DFT results

gallium nitride (GaN), B substituting for Ga adjacent to Mg substituting for Ga (B_Ga–Mg_Ga), charge 0, spin 1/2, about C1 symmetry, nucleus: Ga with 4 N at 1.92 to 1.94 Å, 1.93 Å from the atom with the most spin by DD-PBE0 on HSE06 geometries (remark: the isotropic part lacks core polarization) → isotropic hf interaction constant a of ⁶⁹Ga -101 MHz, axial hyperfine coupling constant b of ⁶⁹Ga (with A∥ = a + 2b) -1.15 MHz
β-Ga2O3 (space group C2/m), Al on Ga's site next to Zn on Ga's site, charge 0, spin 1/2, on the Ga site with 4 O at a mean 1.84 Å and the Ga site with 6 O at a mean 2.00 Å, about C1 symmetry, nucleus: Ga with 6 O at 1.93 to 2.09 Å, 3.43 Å from the atom with the most spin by HSE06 (remark: the isotropic part lacks core polarization) → isotropic hf interaction constant a of ⁶⁹Ga -15.8 MHz, axial hyperfine coupling constant b of ⁶⁹Ga (with A∥ = a + 2b) 0.38 MHz